Computed values

## rhombohedral Ti<sub>2</sub>Hf<sub>3</sub>ScC (R3m)
isotropic Eliashberg theory in PBEsol results
superconducting temperature by isotropic Eliashberg theory: 0.5 K

## orthorhombic yttrium tritelluride (Cmcm)
isotropic Eliashberg theory in PBEsol results
superconducting temperature by isotropic Eliashberg theory: 0.1 K

## hexagonal PtCa (P6<sub>3</sub>/mmc)
isotropic Eliashberg theory in PBEsol results
superconducting temperature by isotropic Eliashberg theory: 0.0 K

## hexagonal NbTi<sub>2</sub>C<sub>3</sub> (P6<sub>3</sub>/mmc)
isotropic Eliashberg theory in PBEsol results
superconducting temperature by isotropic Eliashberg theory: 11.9 K

## RaAgAu (P63/mmc)
isotropic Eliashberg theory in PBEsol results
superconducting temperature by isotropic Eliashberg theory: 0.0 K

## AcNi (P63/mmc)
isotropic Eliashberg theory in PBEsol results
superconducting temperature by isotropic Eliashberg theory: 0.5 K

## cubic Pb<sub>3</sub>Ca (Pm-3m)
isotropic Eliashberg theory in PBEsol results
superconducting temperature by isotropic Eliashberg theory: 0.1 K
experiment: superconducting temperature 0.4 K (L1_2)

## Ac2PBr (R-3m)
isotropic Eliashberg theory in PBEsol results
superconducting temperature by isotropic Eliashberg theory: 0.0 K

## orthorhombic ZnBa<sub>2</sub>GeSi<sub>2</sub> (Imm2)
isotropic Eliashberg theory in PBEsol results
superconducting temperature by isotropic Eliashberg theory: 1.8 K

## cubic InIrLi<sub>2</sub> (F-43m)
isotropic Eliashberg theory in PBEsol results
superconducting temperature by isotropic Eliashberg theory: 0.0 K

## hexagonal Zr<sub>4</sub>N<sub>3</sub>S (P6<sub>3</sub>/mmc)
isotropic Eliashberg theory in r²SCAN results
superconducting temperature by isotropic Eliashberg theory: 4.1 K

## hexagonal BeMoB (P-6m2)
isotropic Eliashberg theory in PBEsol results
superconducting temperature by isotropic Eliashberg theory: 0.0 K

## orthorhombic TiZrN (Cmmm)
isotropic Eliashberg theory in PBEsol results
superconducting temperature by isotropic Eliashberg theory: 0.6 K

## cubic CdAgSr<sub>2</sub> (Fm-3m)
isotropic Eliashberg theory in PBEsol results
superconducting temperature by isotropic Eliashberg theory: 0.2 K

## D023 InPd<sub>3</sub>
isotropic Eliashberg theory in PBEsol results
superconducting temperature by isotropic Eliashberg theory: 0.0 K

## cubic TaBaO<sub>3</sub> (Pm-3m)
isotropic Eliashberg theory in PBEsol results
superconducting temperature by isotropic Eliashberg theory: 0.0 K

## cubic Pt<sub>3</sub>NaO<sub>4</sub> (Pm-3n)
isotropic Eliashberg theory in r²SCAN results
superconducting temperature by isotropic Eliashberg theory: 0.0 K

## Sc2TaMoC4 (R-3m)
isotropic Eliashberg theory in PBEsol results
superconducting temperature by isotropic Eliashberg theory: 11.2 K

## tetragonal Ru<sub>2</sub>BaP<sub>2</sub> (I4/mmm)
isotropic Eliashberg theory in PBEsol results
superconducting temperature by isotropic Eliashberg theory: 0.0 K

## tetragonal IrLaP (I4<sub>1</sub>md)
isotropic Eliashberg theory in PBEsol results
superconducting temperature by isotropic Eliashberg theory: 5.8 K
experiment: superconducting temperature 5.3 K

## cubic RhLi<sub>7</sub> (Fm-3m)
isotropic Eliashberg theory in PBEsol results
superconducting temperature by isotropic Eliashberg theory: 0.2 K

## hexagonal InPdLa (P-62m)
isotropic Eliashberg theory in r²SCAN results
superconducting temperature by isotropic Eliashberg theory: 7.7 K

## RaPdCd (P-62m)
isotropic Eliashberg theory in PBEsol results
superconducting temperature by isotropic Eliashberg theory: 0.0 K

## hexagonal Rh<sub>3</sub>LuB<sub>2</sub> (P6/mmm)
isotropic Eliashberg theory in PBEsol results
superconducting temperature by isotropic Eliashberg theory: 3.5 K